Calculated properties

- C6H4O2S2 (P-1): r2SCAN+D4 total magnetic moment per atom 0.00 μB per atom
- Ca2PdAu (Amm2): DFT-r2SCAN total magnetic moment per atom 0.00 μB per atom
- Ni2HfTe2 (P21/m): DFT-r2SCAN total magnetic moment per atom 0.00 μB per atom
- UNiBe (Pnma): DFT-r2SCAN total magnetic moment per atom 0.00 μB per atom
- FrAg3S2 (P-3m1): HSEsol total magnetic moment per atom 0.00 μB per atom
- MgTi2B2O (Cmmm): DFT-PBE total magnetic moment per atom 0.00 μB per atom
- Fe7Rh (P4/mmm): DFT-r2SCAN total magnetic moment per atom 2.50 μB per atom
- BaZnOS (barium zinc oxysulfide) (Cmcm): r2SCANh total magnetic moment per atom 0.00 μB per atom